Formula & Space group & Case & Functional & Result \\
\hline
Cs2PtCl4 & P4/mmm & - & DFT-PBE & computed smallest direct gap 2.116 eV \\
Ge2HfTiO6 & I4mm & at 6 GPa & DFT-r2SCAN & mean electron effective mass 0.41 m_e \\
rhombohedral MgZnO$_{2}$ & R3m & -2.25% biaxial strain in the (10-10) plane & DFT-PBEsol & lowest optical phonon at the zone centre (negative if imaginary) 107.5 cm⁻¹ \\
orthorhombic Cd$_{2}$SeTe & Amm2 & - & MACE-MPA-0 (machine-learned potential) & formation energy -0.4 eV/atom \\